Calculated properties

crystal & space group & case & theory & remark & result \\
\hline
monoclinic HfO2 & P21/c & La on Hf's site next to W on Hf's site, charge -1, spin 1, about C1 symmetry & r²SCAN on HSE06 geometries & - & net unpaired spin on all hafnium atoms combined 0.09 electrons; net unpaired spin on all lanthanum atoms combined 0.00 electrons; net unpaired spin on all oxygen atoms combined 0.47 electrons; net unpaired spin on all tungsten atoms combined 1.44 electrons \\
HfO4Zr & Pc, No. 7 & Y(Zr), polar orthorhombic phase, Hf and Zr on alternating (001) planes, +1 charge state, spin S = 1, ≈C1 symmetry & r²SCAN on HSE06 geometries & a lower, rearranged state exists & net unpaired spin on all hafnium atoms combined -0.04 electrons; net unpaired spin on all oxygen atoms combined 2.08 electrons; net unpaired spin on all yttrium atoms combined -0.01 electrons; net unpaired spin on all zirconium atoms combined -0.03 electrons \\